isolated system of one neutral tellurium atom and one neutral rhenium atom, lowest-energy state found, with respect to the isolated atoms | scalar-relativistic LDA (remark: not checked against measurements; lacks spin-orbit coupling, which matters here) | two-body interaction energy at 1.8 Å separation: 5.181 eV | two-body interaction energy at 2 Å separation: -1.022 eV | two-body interaction energy at 2.2 Å separation: -3.314 eV | two-body interaction energy at 2.4 Å separation: -3.831 eV
an isolated pair of neutral P and Cr atoms, lowest electronic state found, relative to the separate atoms | scalar-relativistic CCSD(T) (remark: not checked against measurements) | two-body interaction energy at 2 Å separation: -1.811 eV
isolated system of one neutral hafnium atom and one neutral lead atom, lowest-energy state found, with respect to the isolated atoms | scalar-relativistic r²SCAN (remark: not checked against measurements; lacks spin-orbit coupling, which matters here) | two-body interaction energy at 2 Å separation: 3.561 eV | two-body interaction energy at 2.2 Å separation: 0.018 eV | two-body interaction energy at 2.4 Å separation: -1.412 eV
isolated system of one neutral zirconium atom and one neutral tin atom, lowest-energy state found, with respect to the isolated atoms | scalar-relativistic LDA (remark: not checked against measurements) | two-body interaction energy at 2.2 Å separation: -2.027 eV | two-body interaction energy at 2.4 Å separation: -3.108 eV